Crystal & Case & Functional & Remark & Result \\
\hline
AlN(0001), with NH2 on three in four of the top Al atoms and NH3 on the rest, then modified (NH2 replaced by F: 1.0 per nm²) & recoil ejection of AlF from the surface, E$_{recoil}$ = 15.69 eV applied to AlF as a whole along the outward surface normal, 3 Al-N surface bonds, Al 2.52 Å below the topmost atom, 1.00 nm² cell, 0 K, single trajectory, desorbing fragment = kicked atoms and any ligands dragged along, minus those lost & r2SCAN molecular dynamics & may be off, as the trajectory didn't conserve energy well & elevation gain of the departing fragment at 90.61 fs 3.50 Å; elevation gain of the departing fragment at 175.72 fs 4.00 Å; elevation gain of the departing fragment at 211.72 fs 4.52 Å; elevation gain of the departing fragment at 236.56 fs 5.00 Å; elevation gain of the departing fragment at 265.68 fs 5.52 Å \\
clean Al(111) surface after addition of 14.5 H/nm² & recoil ejection of AlH from the surface, E$_{recoil}$ = 4.146 eV applied to AlH as a whole along the outward surface normal, 3 Al-H surface bonds, Al 1.58 Å below the topmost atom, 0.83 nm² cell, 0 K, single trajectory, desorbing fragment = kicked atoms and any ligands dragged along, minus those lost & r2SCAN molecular dynamics & - & elevation gain of the departing fragment at 9.99 fs 0.52 Å; elevation gain of the departing fragment at 22.38 fs 1.05 Å; elevation gain of the departing fragment at 36.94 fs 1.53 Å; elevation gain of the departing fragment at 52.04 fs 2.02 Å; elevation gain of the departing fragment at 69.55 fs 2.53 Å; elevation gain of the departing fragment at 92.38 fs 3.00 Å \\
a-HfO$_{2}$ with an areal OH density of 6.7 nm⁻² & recoil ejection of Hf(OH) from the surface, E$_{recoil}$ = 21.96 eV applied to Hf(OH) as a whole along the outward surface normal, 5 Hf-O surface bonds, Hf 3.64 Å below the topmost atom, 1.19 nm² cell, 0 K, single trajectory, desorbing fragment = kicked atoms and any ligands dragged along, minus those lost & r2SCAN molecular dynamics & may be off, as the trajectory didn't conserve energy well; a learned potential made the glass & elevation gain of the departing fragment at 259.5 fs 6.51 Å \\
monoclinic ZrO$_{2}$($\bar{1}$11), initially bare, with O replaced by 2 Cl at 3.0 per nm² & recoil ejection of ZrCl from the surface, outward-normal kick to the whole ZrCl group incl. shared ligands, 4 Zr-O, 1 Zr-Cl and 1 Cl-Zr bonds to the surface, Zr 2.35 Å below the highest atom, 1.33 nm² cell, 0 K, one trajectory, 21.91 eV recoil, departing fragment = kicked atoms plus ligands that stayed on them, minus any that broke away & r2SCAN molecular dynamics & - & elevation gain of the departing fragment at 9.17 fs 0.52 Å; elevation gain of the departing fragment at 19.05 fs 1.04 Å; elevation gain of the departing fragment at 29.54 fs 1.55 Å; elevation gain of the departing fragment at 40.68 fs 2.03 Å; elevation gain of the departing fragment at 54.04 fs 2.52 Å; elevation gain of the departing fragment at 70.72 fs 3.04 Å \\
initially bare MgO(100), then modified (O replaced by 2 Cl: 5.7 per nm²) & recoil ejection of MgCl from the surface, kick along the outward normal to the group MgCl as a whole with ligands that it shared with its neighbours, which has 5 Mg-Cl and 1 Cl-Mg bonds to the surface and whose Mg lies 1.42 Å below the highest atom, 1.41 nm² cell at 0 K, one trajectory after a recoil of 7.92 eV, the departing fragment being the kicked atoms with any ligands that hung on them, less any that have broken away & r2SCAN molecular dynamics & - & elevation gain of the departing fragment at 88.63 fs 3.53 Å; elevation gain of the departing fragment at 113.99 fs 4.05 Å; elevation gain of the departing fragment at 140.81 fs 4.51 Å; elevation gain of the departing fragment at 170.06 fs 5.01 Å; elevation gain of the departing fragment at 208.69 fs 5.54 Å; elevation gain of the departing fragment at 258.55 fs 6.03 Å \\